## reaction Mo((CH3)3CN)2(N(CH3)2)2* → Mo((CH3)3CN)2(N(CH3)2)* + N(CH3)2* on Mo(110) precovered with 9.1 H per nm², supercell area of 1.75 nm²
rev-vdW-DF2 results
remark: this method missed its lab check on clean surfaces' barriers
activation barrier from the adsorbed reactant: 0.69 eV
energy of the transition state relative to the gas-phase reactant: -3.48 eV
energy of the transition state less that on the clean surface, both relative to the gas: 0.49 eV

## splitting of Ru(CH$_{3}$)(CO)* into co-products Ru(CO)* and CH$_{3}$* on the (0001) face of ruthenium
r2SCAN+rVV10//rev-vdW-DF2 results
remark: the same calculation in rev-vdW-DF2 missed its lab check
activation barrier from the adsorbed reactant: 0.50 eV

## the reaction Rh(hfac)* → Rh(CF3C(O)CC(CF3)O)* + H* on Rh(211), hfac: hexafluoroacetylacetonate
RPBE//rev-vdW-DF2 results
activation barrier from the adsorbed reactant: 1.55 eV

## splitting of Ir(CH$_{2}$CHCH$_{2}$)(CO)$_{2}$* into co-products Ir(CO)$_{2}$* and CH$_{2}$CHCH$_{2}$* on the (111) face of iridium
rev-vdW-DF2 results
remark: this method missed its lab check
activation barrier from the adsorbed reactant: 0.83 eV